DFT (PBE) run on rhombohedral ordered GaP0.5Sb0.5 [#160], (11-20) surface plane, 8.3 Å thick film finished: surface energy = 0.4 J/m²